Computed values

Crystal & Space group & Theory & Volume [Å³ per atom] \\
\hline
BiSbSeBr & R$\bar{3}$m, #166 & r2SCAN+rVV10 & 32 \\